Calculated properties

[TM] W2Co3Ag3 [Amm2], strained +2.25% in shear between [100] and [001]: calculated bandgap energy = 0.0 eV
[PET-OMat-S (machine-learned potential)] CrMn2Ir [Fm-3m]: volume = 13 Å3/atom
[rev-vdW-DF2] Hf3TaSe8 [R-3m]: DOS within ~0.4 eV of EF = 0.295 states/eV per atom
[B3PW91] Pb3CdSe2Te2 [R-3m], (11-20) in-plane biaxial strain of +1.5%: calculated minimum direct band gap = 1.627 eV
[MS0] CuSbF6 [P-31c] (remark: doubtful: it includes the strain energy of another functional's geometry): structural energy difference relative to the P3m1 form = 6.96 meV atom⁻¹
[DFT (LDA)] Sn2Cd2Se3Te [C2/m] (remark: doubtful: it includes the strain energy of another functional's geometry): enthalpy of formation = -0.4 eV atom⁻¹
[MACE-MPA-0 (machine-learned potential)] NbSe3 [P21/m] (remark: doubtful: it includes the strain energy of another functional's geometry): enthalpy of formation = -0.6 eV atom⁻¹
[DFT-r2SCAN] ScNbCN [P-6m2]: enthalpy of formation = -1.3 eV atom⁻¹
[DFT-PBEsol] Hg3Be2Se4Te [R3m]: volume = 25 Å3/atom
[DFT-r2SCAN] Hf5C4N [Immm]: DOS within ~0.2 eV of EF = 0.133 states/eV per atom, Voigt–Reuss–Hill shear modulus = 206.1 GPa, modulus of elasticity (Hill average) = 486.3 GPa, Hill-averaged Poisson ratio = 0.179, vL (polycrystal) = 6.406 km/s, transverse sound velocity vt of the polycrystalline aggregate = 4.004 km/s
[DFT-PBEsol] Zr2Mo3WO16 [P1], (001) plane strained biaxially by +1%, remaining dimensions unchanged: electron band mass = 1.81 mₑ
[DFT-r2SCAN] B6PBi3Sb2 [P3m1]: D_calc = 7.319 g/cm³, mean distance to the closest neighbouring atom = 2.229 Å, unit cell dimension a = 3.725 Å, lattice parameter c = 18.25 Å, average of the 4 shortest interatomic distances from the Bi site = 2.327 Å
[PBE0] Sr3Bi2O8 [R-3m], at the lattice parameters of Sr3V2O8: calculated minimum direct band gap = 3.727 eV
[rMS-RPBEl] FeRuPt4Ni4 [P4mm] (remark: doubtful: it includes the strain energy of another functional's geometry): enthalpy of formation = -0.1 eV atom⁻¹
[MACE-MPA-0 (machine-learned potential)] SrCo3O4 [P4/mmm]: elastic tensor component C44 = 23.99 GPa, Hill-averaged Poisson ratio = 0.271, vL (polycrystal) = 4.908 km/s, transverse sound velocity vt of the polycrystalline aggregate = 2.749 km/s, θD^el = 373.9 K
[PBEsol+DMFT] TiAu5As [P4/mmm]: largest persistent d-electron local moment in the paramagnet = 0.620 μ_B, max. d-shell μ_inst = 1.748 μ_B, quasi-particle mass in units of the bare band mass = 1.396